Calculated properties

Formula, System, Functional, Remark, Quadrupole coupling C_Q of ¹⁷O [MHz], Field-gradient asymmetry η
a-InGaZnO4 (cooling rate 3 K/ps), "O atom (bonded to 2 In and 1 Ga at 1.84 to 2.17 Å), defect-free, quenched sample 1", r2SCAN, such values missed their lab check; a learned potential made the glass, 5.22, 0.57